DFT results

| compound | space group | case | theory | remark | result |
|---|---|---|---|---|---|
| tetragonal La₂Ag₃Zn₄In | P-4m2, no. 115 | neutral Ag vacancy (VAg) (4-fold site), relative to the pure elements, supercell of 30 atoms | optPBE-vdW | doubtful: it includes the strain energy of another functional's geometry | formation energy 0.92 eV |
| tetragonal CuInCr₄Se₈ | I-4m2, no. 119 | - | PBEsol+DMFT | - | largest lasting moment of a d shell in the paramagnet 3.191 μB; largest instantaneous moment of a d shell 3.412 μB |
| Cs2AgAs | Cmcm | neutral Cu interstitial, 32-atom cell, from the pure elements | r²SCAN+D4 | doubtful | formation energy 1.98 eV |
| tetragonal AuCu₄Zn₄ | I4/mmm, no. 139 | - | optB88-vdW | - | density of states within about 0.4 eV of the Fermi level 0.269 states/eV per atom |
| tetragonal SrLaNiO₄ (100) | I4mm, no. 107 | film 5.7 angstroms in thickness | r2SCAN | - | mean distance to the nearest neighbour 2.103 Å; distance between the film's outermost nuclei 4.335 Å; shortest distance between two atoms 1.858 Å |
| hexagonal La₃Co₃Sb | P6₃/m, no. 176 | - | PBEsol | - | formation energy -0.34 eV/atom |
| HfZr2SnS8 | P3m1 | Sb substituting for S (site 1 of 8), 1 in 24 | revTPSS | doubtful: the moment doesn't fit the electron count, so bands are partly filled on this k-mesh | net spin moment of the cell 0.750 μB; largest spin moment on one atom 0.133 μB |
| trigonal Ru₅RhPt₂ (11-20) | P3m1, no. 156 | film 5.4 angstroms in thickness | HSE06 | - | density of states within about 0.2 eV of the Fermi level 0.915 states/eV per atom |
| MgMo2Si2 | P4/mbm | - | PBEsol | without LO-TO splitting | highest zone-center phonon 518 cm-1 |
| tetragonal Y₂SbTe (110) | P4/mmm, no. 123 | film 18.3 angstroms in thickness | LDA | doubtful | density of states within about 0.2 eV of the Fermi level 0.377 states/eV per atom |
| cubic HfFe₅ | F-43m, no. 216 | neutral Hf vacancy (VHf), periodic cell with 24 atoms | r²SCAN+rVV10 | - | density of states within about 0.4 eV of the Fermi level 0.629 states/eV per atom; spin polarisation near the Fermi level -46.40 %; net spin moment of the cell 49.14 μB; largest spin moment on one atom 3.075 μB |
| monoclinic CoRhNi₄Al₈ | P2/m, no. 10 | - | r2SCAN | - | density 5.533 g/cm³; mean distance to the nearest neighbour 2.422 Å; lattice constant a 6.912 Å; lattice constant b 4.036 Å; lattice constant c 7.000 Å; β of the conventional cell 109.7 ° |